1. M-type TaLuO4 (C2/c), substitutional Ir on the Lu site, 1 out of 4: hybrid DFT (HSE06) a-axis length 6.915 Å, b lattice parameter 10.90 Å, unit-cell parameter c 4.954 Å, average of the 8 shortest interatomic distances from the doping site 2.347 Å, per-atom volume change ΔV/V_0 -1.429 %
2. ScAcTeO6 (P312): DFT (r2SCAN) calculated largest gap near E_F 3.662 eV, calculated energy gap between occupied and unoccupied states 3.662 eV
3. Zr2YN3 (I4/mmm), substitutional O on the N site (next to 1 Y and 5 Zr), 1 out of 15: GAM DOS near E_F (about ±0.4 eV) 0.266 states/eV per atom
4. Pt7ScCa2P3 (I-4m2), neutral Sc-on-Pt antisite defect (site 2 of 4), supercell of 26 atoms: hybrid DFT (HSE06) DOS near E_F (about ±0.4 eV) 0.261 states/eV per atom
5. Cu2Y2Te (P-6m2), substitutional Mn on the Cu site (site 2 of 2), dopant: Mn, 12.5%: PBEsol+DMFT largest local d moment surviving at long times in the paramagnet 2.996 Bohr magnetons, largest instantaneous d-shell magnetic moment 3.259 Bohr magnetons
6. VAlGa2Mg2S6Se2 (Cm): rSCAN absorption edge at α = 10 μm⁻¹ 2.976 eV, optical reflectivity at a wavelength of 589 nm 17.77 %, optical constant n at 589 nm 2.454, imaginary refractive index (589 nm) 0.083, optical constant n at 193 nm 2.440, imaginary refractive index (193 nm) 1.421
7. WV2, slab model of the (10-10) surface, ~11 Å slab cut parallel to the {211} planes of the cubic parent structure: DFT (r2SCAN) electron work function 3.89 eV
8. Cd3Hg2Se2Te3 (Cm), (010) surface, 6.7 Å film: hybrid DFT (HSE06) average distance from each atom to its closest neighbor 2.689 Å, separation of the film's two opposite outermost atomic planes 5.014 Å, shortest interatomic distance d_min 2.598 Å